First-principles data

Task: estimate the r²SCAN result for a neutral lanthanum self-interstitial in Mg4La2NiAu [No. 38] (pure-element reservoirs, 32-atom supercell).
Answer: formation energy E_f 2.48 eV

Q: What does TM give for a neutral Se-on-Ag antisite in a sheet of AgSeO3 (20-atom cell, from the pure elements) (remark: doubtful: it includes the strain energy of another functional's geometry)?
A: The formation energy E_f is -2.01 eV.

Task: estimate the GGA-PBEsol result for a neutral Mg-on-Sn antisite in Mg2Au4CuSn [R-3m] (32-atom cell, from the pure elements).
Answer: formation energy E_f -0.93 eV

Task: estimate the GGA-PBEsol result for a neutral bismuth monovacancy in Sc4BiSb2 [No. 122] (pure-element reservoirs, 28-atom supercell).
Answer: formation energy E_f 3.13 eV

Task: estimate the r2SCAN+SOC result for a neutral silicon monovacancy (site 1 of 2) in La8Si5As [No. 82] (pure-element reservoirs, 28-atom supercell) (remark: doubtful: it includes the strain energy of another functional's geometry).
Answer: formation energy E_f 2.34 eV

Task: estimate the GGA-PBEsol result for a neutral Se-on-Te antisite (site 7 of 7) in HgZn7SeTe7 [Pm] (32-atom cell, from the pure elements).
Answer: formation energy E_f -0.27 eV

Q: What does PBEsol+D3(BJ) give for a neutral aluminum monovacancy (site 2 of 4) in Ga2Al2TeSe3 [No. 156] (pure-element reservoirs, 48-atom supercell) (remark: doubtful: it includes the strain energy of another functional's geometry)?
A: The formation energy E_f is 2.93 eV.

Task: estimate the MS0 result for neutral antisite selenium on the sulfur sublattice (site 2 of 2) in Hf4S2Se5Te [No. 156] (pure-element reservoirs, 48-atom supercell) (remark: doubtful: it includes the strain energy of another functional's geometry).
Answer: formation energy E_f 0.45 eV

Q: What does N12 give for a neutral cesium monovacancy in CsLaSTe [No. 160] (pure-element reservoirs, 28-atom supercell)?
A: The formation energy E_f is 2.29 eV.

Q: What does HSE give for a neutral scandium monovacancy (12-fold site) in Sc3Cu6Ga5 [No. 12] (pure-element reservoirs, 28-atom supercell) (remark: doubtful: it includes the strain energy of another functional's geometry)?
A: The formation energy E_f is 2.91 eV.

Q: What does GGA-PBEsol give for a neutral B-on-Si antisite in Fe6BSi2 [P31m] (27-atom cell, from the pure elements)?
A: The formation energy E_f is 0.85 eV.

Task: estimate the GGA-PBEsol result for neutral antisite rhodium on the titanium sublattice in Mg3TiRh4 [No. 166] (pure-element reservoirs, 32-atom supercell).
Answer: formation energy E_f 3.06 eV

Q: What does r²SCAN give for a neutral sulfur monovacancy (next to 1 Be, 1 Cd and 2 Zn) in Be2Cd2Zn3S7 [No. 8] (pure-element reservoirs, 42-atom supercell)?
A: The formation energy E_f is 3.63 eV.

Q: What does r2SCAN+SOC give for a neutral Zr-on-Ge antisite in Zr5Ge3N [P63/mcm] (36-atom cell, from the pure elements) (remark: doubtful: it includes the strain energy of another functional's geometry)?
A: The formation energy E_f is 3.72 eV.

Q: What does GGA-PBEsol give for a neutral S vacancy in Y8NSe3S3 [R-3m] (30-atom cell, from the pure elements)?
A: The formation energy E_f is 4.57 eV.

Task: estimate the MACE-MPA-0 (machine-learned potential) result for the neutral hydrogen interstitial in PtNi6Ge [No. 187] (pure-element reservoirs, 24-atom supercell).
Answer: formation energy E_f -0.16 eV